beta-GaS (P63/mmc) was studied in r²SCAN+D3(BJ), where its lattice constant a equals 3.581 Å and its lattice constant c equals 15.51 Å. When it is measured, a = 3.586 Å (GaS type).

A neutral C vacancy (site 3 of 6) in Al4Hf2ZrC6 (R3m) (52-atom cell, from the pure elements) was studied in HSE06 (remark: doubtful: it includes the strain energy of another functional's geometry), where its formation energy equals 0.9 eV.

Within PBEsol, a (10-10)-oriented film of Ca2Ag (approx. thickness 7 Å, Mg instead of the outermost Ca) is found to have a mean distance to the nearest neighbour of 2.992 Å, a height between the outermost atoms of 4.678 Å and a distance from a replaced site to the nearest atom of the rest of the film of 2.864 Å.

Within HISS, a (001)-oriented surface of lisiguangite (CuPtBiS3) (12.5 Å thin film) (remark: doubtful: it includes the strain energy of another functional's geometry) is found to have a surface energy of 0.3 J/m2.

Mg_Al (q = 0) in CaMgAl (C2/m) (36-atom supercell, elemental reference states) was studied in HSE06 (remark: doubtful: it includes the strain energy of another functional's geometry), where its formation energy equals 0.4 eV.

Within HSE06, a BaMn2PAs(100) slab (I4mm) (7.6 Å thin film) is found to have a theoretical band gap of 0.0 eV.

O_N in beta-CuCNS (P6_3mc) (substituted fraction x = 1/8) was studied in PBEsol, where its net spin moment of the cell equals 0.999 μB and its largest spin moment on one atom equals 0.267 μB.

Within r2SCAN, a MoPt2(100) slab (Immm) (6.9 Å thin film) is found to have a work function of 4.9 eV.